## rhombohedral tantalum niobium nitride (Ta5NbN6) in No. 146, at 12 GPa
WC results
DOS near EF (about ±0.4 eV): 0.244 states/eV per atom

## Ti5SnN6 in C2/m, +4.5% biaxial strain in the (001) plane, other dimensions held
PBE results
DOS near EF (about ±0.4 eV): 0.550 states/eV per atom
energy difference ΔE with respect to the unstrained lattice: 65.69 meV/atom
avg. in-plane stress (+ = tension): 20.47 GPa

## monoclinic manganese carbide (Mn5C2) in No. 15, +3% biaxial strain in the (001) plane, other dimensions held
PBE results
DOS near EF (about ±0.4 eV): 1.208 states/eV per atom

## orthorhombic iron nickel silicide (FeNi3Si8) in No. 65
PBEsol results
DOS near EF (about ±0.4 eV): 0.220 states/eV per atom

## trigonal lead oxide (Pb6O) in No. 163, -3% biaxial strain in the (0001) plane
PBEsol results
DOS near EF (about ±0.4 eV): 0.427 states/eV per atom
avg. in-plane stress (+ = tension): -2.047 GPa

## monoclinic cobalt nickel silicide (Co3Ni2Si10) in No. 12, +6.75% shear strain between [100] and [010]
r2SCAN results
DOS near EF (about ±0.4 eV): 0.195 states/eV per atom
energy difference ΔE with respect to the unstrained lattice: 10.72 meV/atom
stress in shear: 4.254 GPa

## Fe3Co2Ni7 in P-4m2, -1.2% biaxial strain in the (001) plane
PW91 results
DOS near EF (about ±0.4 eV): 0.742 states/eV per atom
near-EF spin polarization: -54.20 %
maximum local spin moment: 2.848 μ_B

## Si7C4Ge3 in Imm2, -3% biaxial strain in the (001) plane
PBE results
DOS near EF (about ±0.4 eV): 0.154 states/eV per atom

## orthorhombic Pt-Co-Ni compound Pt3CoNi8 in No. 47, on the lattice of Fe3CoNi8
PBE results
DOS near EF (about ±0.4 eV): 1.340 states/eV per atom
near-EF spin polarization: -43.77 %
maximum local spin moment: 1.667 μ_B

## trigonal PbGe2SnTe5 in No. 156, P3m1 order with 10% unlike pairs
PBE results
DOS near EF (about ±0.4 eV): 0.522 states/eV per atom

## monoclinic Hf4S5Te3 in No. 6, +1.5% uniaxial strain along [010]
rev-vdW-DF2 results
DOS near EF (about ±0.4 eV): 0.126 states/eV per atom

## NbWS2Se2 in P3m1
LDA results
remark: doubtful
DOS near EF (about ±0.4 eV): 0.377 states/eV per atom

## trigonal Sb8Se3Te in No. 156, on the lattice of Bi8Se3Te
r2SCAN results
remark: doubtful
DOS near EF (about ±0.4 eV): 0.448 states/eV per atom

## trigonal WHf3S4Te4 in No. 156, on the lattice of WMo3S4Te4
rVV10 results
DOS near EF (about ±0.4 eV): 0.584 states/eV per atom

## orthorhombic Ti2GeSi3 in No. 39
LDA results
DOS near EF (about ±0.4 eV): 0.764 states/eV per atom

## rhombohedral Mg-La-Ni compound Mg2LaNi9 in No. 166, -0.5% biaxial strain in the (0001) plane
PBEsol results
DOS near EF (about ±0.4 eV): 1.015 states/eV per atom
maximum local spin moment: 0.245 μ_B
energy difference ΔE with respect to the unstrained lattice: 0.670 meV/atom
avg. in-plane stress (+ = tension): -1.474 GPa

## tetragonal chromium nitride (CrN) in No. 139
rVV10 results
remark: doubtful
DOS near EF (about ±0.4 eV): 0.451 states/eV per atom

## trigonal Ge2Sc2Te5 in No. 164, P-3m1 order with 0% unlike pairs
LDA results
DOS near EF (about ±0.4 eV): 0.527 states/eV per atom

## Ca3NiReSe7 in I4mm, at 4.5 GPa
r2SCAN results
DOS near EF (about ±0.4 eV): 0.514 states/eV per atom

## cubic niobium titanium oxide (Nb3TiO8) in No. 215, on the lattice of Hf3TiO8
PBE results
DOS near EF (about ±0.4 eV): 0.627 states/eV per atom

## orthorhombic molybdenum boride (Mo5B6) in No. 65, +3% biaxial strain in the (001) plane, other dimensions held
PBEsol results
remark: doubtful: the average over energy may be far from the value at the Fermi level itself, and can even change the other way
DOS near EF (about ±0.4 eV): 0.429 states/eV per atom

## trigonal hafnium vanadium nitride (Hf2VN3) in No. 164, +2.4% biaxial strain in the (11-20) plane, other dimensions held
r2SCAN results
DOS near EF (about ±0.4 eV): 0.438 states/eV per atom
energy difference ΔE with respect to the unstrained lattice: 19.82 meV/atom
avg. in-plane stress (+ = tension): 11.95 GPa

## hexagonal scandium iron germanide (ScFe6Ge6) in No. 191, no spin
PBE results
remark: doubtful
DOS near EF (about ±0.4 eV): 1.403 states/eV per atom

## Ta7WC6Si2 in Cm
LAK results
DOS near EF (about ±0.4 eV): 0.339 states/eV per atom